Simulation summary

At the rev-vdW-DF2 level, breakdown of Si(CH₃)(CHCH₂) already adsorbed on Al-terminated θ-CuAl₂(001) into co-products SiCHCH₂* and CH₃* (remark: not checked against measurements) shows a ΔE_rxn (species adsorbed separately) of 0.46 eV.

At the r2SCAN+rVV10 level, a parallel-plate capacitor of wurtzite-type AlN(0001) with both W(111) plates grounded (thickness 8 cation planes, bcc-W strained in plane to the ferroelectric, atomically sharp interfaces, monodomain) (remark: this method missed its lab check; includes any change in the interface's bonding) shows a change in electron barrier height on polarisation reversal (pointing away from the electrode minus towards it) of 0.24 eV, a change in electron barrier height on polarisation reversal (away from the electrode minus towards it, rescaled to a thick film) of 0.24 eV and an effective interfacial screening length of 0.008 angstrom.

At the HSE06 on r2SCAN geometries level, a hydroxyl's H at an O vacancy holding two H (charge +2) in low-density amorphous InGaZnO₄ (4.75 g/cm³) (remark: such values missed their lab check, which had only other elements; a learned potential made the glass; some sites include a lasting rearrangement of the glass) shows an unsigned quadrupolar coupling C_Q of the ²H nucleus, average of 8 sites of 0.277 MHz, a ²H nuclear quadrupole coupling constant C_Q (absolute value, minimum over 8 sites) of 0.186 MHz, an unsigned quadrupolar coupling C_Q of the ²H nucleus, greatest value among 8 sites of 0.307 MHz and a site-to-site variation in the absolute ²H quadrupole coupling constant C_Q (1σ, 8 sites) of 0.041 MHz.

According to r2SCAN, a free-standing 1.17 nm thick (110) film of Ta (Im-3m) (5 atomic layers, with 6.5 O atoms/nm² adsorbed in an ordered layer on the top face, 300 K, current along [001]) (remark: not checked against measurements) has a ballistic conductance per unit width G/W of 20.4 G₀/nm, a ballistic conductance normalised to cross-sectional area of 1.35 ×10¹⁵ S/m², a per-area ballistic conductance ratio (G/A)/(G/A)_bulk of 0.767, a conductivity relative to bulk at the same constant relaxation time of 0.589 and a ballistic conductance normalized to the clean-film value in the same crystallographic direction of 0.875.

At the LAK on r2SCAN geometries level, a Zn atom (bonded to 4 O; 2.46 Å from the defect) at an O vacancy holding two H (charge +2; as one H on metal and a hydroxyl; the missing O was bonded to 2 In and 2 Zn; nearest metals In at 2.0 Å, Zn at 2.5 Å, In at 2.8 Å, Zn at 3.1 Å and Zn at 3.5 Å) in amorphous In-Ga-Zn-O (In:Ga:Zn = 1:1:2) (remark: such values missed their lab check; a learned potential made the glass; the sign means little, as η is near 1) shows a ⁶⁷Zn quadrupolar coupling constant C_Q of 23.9 MHz.

According to HSE06, the Va_Si–Fᵢ center in elemental silicon-I (N↑ − N↓ equivalent to 0 μB at q = +1 and 1 μB at q = 0) (remark: such values missed their lab check) has a relaxation energy in charge state +1, from the equilibrium geometry of charge state 0 of 0.19 eV, a S (q = +1, from the q = 0 geometry) of 15, an effective vibrational energy ħΩ of the charge +1 state along the +1/0 configuration coordinate of 12 meV, a relaxation energy in charge state 0, from the equilibrium geometry of charge state +1 of 0.10 eV, a S (q = 0, from the q = +1 geometry) of 7.7 and an effective vibrational energy ħΩ of the charge 0 state along the +1/0 configuration coordinate of 13 meV.

At the ωB97X-D3(BJ) level, the gas-phase reaction MoOF4 + Si(CH3)(OSiH3)3 → Mo(OSi(OSiH3)3)(CH3)F4 (second reactant: a molecular model of a methyl; surface modeled: a low-k organosilicate) shows a ΔS_r(T = 298 K, P = 1 bar) of -185.8 J/(mol K) and a zero-point energy correction to the reaction enthalpy of 6.3 kJ/mol.

At the scalar-relativistic r2SCAN level, a single gas-phase pair of neutral Co and Hf atoms (most stable electronic state found within the spin-unrestricted approach) (remark: spin-contaminated, so the true ground state's may differ) shows a N_α − N_β at R = 0.8 Å of 1 and a N_α − N_β at R = 2 Å of 1.

According to r2SCAN on r2SCAN+rVV10 geometries, a surface Ru atom (bonded to 12 Ru; 2.1 Å below the surface's top heavy atom; one of 16 alike) of Ru(0001) with 1 ML of H in fcc sites has a Q_Bader of Ru (ground state) of 0.04 e and an atoms-in-molecules (AIM) charge on Ru with the core vacancy present and its charge counted of -0.27 e.

At the a mean-field microkinetic model on optB88-vdW//rev-vdW-DF2 (worse than guessing on published processes) level, Ni₂Si thermal ALD (Ni(CH₂CHCH₂)₂ → Si₃H₈) on Ni-terminated delta-Ni₂Si(100) (b < a < c) (doses: 10 Pa for 2 s then 100 Pa for 10 s, with 5 s purges) (remark: this model missed its lab check; growth from the precursor alone may be false; the precursor already loosens a ligand as it lands; the model has no sink for the precursor's carbon, so any that stays limits growth; saturation is unsure, as dense layers rebuild the surface; self-limited growth, off the film's composition, with solid C favoured; growth that counts as self-limited may still rise with the dose) shows a net growth per cycle (GPC) of Ni at 200 °C of 14 atoms/nm² and a net growth per cycle (GPC) of Si at 200 °C of 29 atoms/nm².

According to r2SCAN + Boltzmann transport with a constant mean free path, tetragonal LaAg₂Si₂ (No. 139) (geometry optimized at the r²SCAN level) (remark: this method missed its lab check) has an apparent carrier conc. n_Hall at 295 K (from magnitude of avg. R_H) of 1.56 ×10²² cm⁻³ and a μ_Hall/ℓ (T = 295 K, MFP ℓ in nm) of 1.95 cm²/Vs.

According to r2SCAN, interfacial O in the Mo(110)/N-TiN(111) coincidence interface (N-terminated TiN) (one solute per 0.98 nm² of interface, lattice-matched at 14:13 surface cells with a 0.8° twist, mismatch strain of 0.2% and -2.7% taken up by TiN) (remark: this method missed its lab check; an idealized interface, with no sites tried inside the TiN; the fracture surfaces are metastable) has a Rice-Wang strengthening energy per solute atom (positive = strengthening, negative = embrittling), solute remaining on the Mo surface of -2.34 eV and a solute-induced change in work of separation, with the solute on the Mo side after fracture of -0.38 J m-2.

According to LAK on r2SCAN geometries, an In atom (bonded to 6 O; 2.87 Å from the defect) at an O vacancy holding one H (charge -1; as H on metal; the missing O was bonded to 3 In; nearest metals In at 1.5 Å, In at 2.1 Å, In at 2.4 Å, Zn at 2.4 Å and In at 3.6 Å) in amorphous indium-zinc oxide (2:1 In:Zn) (remark: such values missed their lab check, which had only other elements; a learned potential made the glass; it may ionize in a larger cell; metals trap two of the electrons, and in HSE06 such forms are almost never as stable as charge +1; includes a lasting rearrangement of the glass) has a C_Q(¹¹⁵In) of -146 MHz.

At the binary-encounter-Bethe (BEB) theory on Hartree-Fock orbitals with an ωB97M-V threshold level, gaseous CF3CHFCHF2 (name: 1,1,1,2,3,3-hexafluoropropane) (remark: its ionization threshold is unsure) shows a peak total electron-impact ionisation cross-section of 10.2 Å².

At the PBEsol ΔSCF on r2SCAN+rVV10 geometries level, a C atom (bonded to 2 H, C and Al, and to Al of the surface) of intact adsorbed AlEt3 on clean α-Al₂O₃(0001) slab (areal coverage of 0.73 per square nanometer) (remark: not checked against measurements; at best metastable, as a reacted form is lower) shows a C 1s chemical shift referenced to C attached to 2 H, C and Al in triethylaluminum (TEA) vapor of -0.24 eV.

According to HSE06 on r2SCAN+rVV10 geometries, polar orthorhombic (Pca21) ZrO2 with In on 3.12% of the cation sites and Nb on 3.12% of the cation sites (stress-free, one quasi-random Zr30InNbO64 cell, uniform polarization reversal with oxygen crossing the cation planes, through Pbcm) has a theoretical energy band gap (at the transition state) of 4.8 eV.